First-principles data

## TiPd5Si (P4/mmm, no. 123), neutral Pd-on-Si antisite, 28-atom cell
v2-sregTM results
DOS within ~0.4 eV of EF: 0.341 states/eV per atom

## Ba2MgAu4Ge3 (P-4m2, no. 115)
r²SCAN+SOC results
DOS within ~0.4 eV of EF: 0.416 states/eV per atom

## Sn3SiGe4 (Amm2, no. 38), neutral Ge-on-Si antisite, 32-atom cell
HSE06 hybrid DFT results
DOS within ~0.4 eV of EF: 0.045 states/eV per atom

## Pt5Zn6 (Immm, no. 71), neutral Zn monovacancy (13-fold site), 33-atom cell
DFT (PBEsol) results
DOS within ~0.4 eV of EF: 0.259 states/eV per atom